DFT results

delta′-NbN (P63/mmc), (10-10) surface, 7.7 Å film by rVV10 (remark: doubtful: it includes the strain energy of another functional's geometry) -> surface energy 2.37 J/m²